{"formula": "Rh", "sg": "Fm-3m", "case": "free-standing 0.76 nm thick (100) film, 4 atomic layers, with 6.9 Cl atoms/nm² adsorbed in an ordered layer on the top face", "xc": "RPBE on rescaled r2SCAN geometries", "remark": "not checked against measurements", "surface binding energy per adsorbed Cl atom with respect to ½ Cl2 (negative if favourable, not ZPE-corrected) [eV]": -1.75}
{"formula": "CoSi2", "sg": "Fm-3m", "case": "free-standing 0.75 nm thick (110) film, 4 atomic layers, with 5 Cl atoms/nm² adsorbed in an ordered layer on the top face", "xc": "r2SCAN", "remark": "not checked against measurements", "surface binding energy per adsorbed Cl atom with respect to ½ Cl2 (negative if favourable, not ZPE-corrected) [eV]": -1.98}